[r2SCAN with HSE06 band edges] film of Eu on InAlAs2(110) (remark: this method failed a lab check: a barrier's change between two contacts on one III–V crystal; this method failed a lab check: a barrier's change between two nitrides or other such compounds on Si or Ge): Schottky barrier height for electrons = 0.52 eV, Schottky barrier height for holes = 0.84 eV
[DFT (r2SCAN)] yttrium impurity on the Ti site at the C49 TiSi2(010)/Si0.5Ge0.5(001) interface, 2D concentration of 0.81×10¹⁴ atoms per cm² (remark: an idealized interface; this method failed its lab check): interface segregation energy relative to bulk C49-TiSi2 = -1.68 eV, ΔSBH for electrons (doped − undoped) = 0.01 eV
[a dielectric-dependent hybrid + spin-orbit coupling] interface of BaGe0.5Sn0.5O3 with SrHf0.25Zr0.75O3, strained to BaGe0.5Sn0.5O3 (001) (remark: this method failed a lab check: barrier for electrons): conduction band offset of SrHf0.25Zr0.75O3 with respect to BaGe0.5Sn0.5O3 = 3.631 eV
[r2SCAN+rVV10] P63/mcm Ti5Si3(10-10) on P-4m2 InGaAs2(100) [zincblende (110)] (remark: this method failed a lab check: work of separation): work of separation = 2.61 J/m²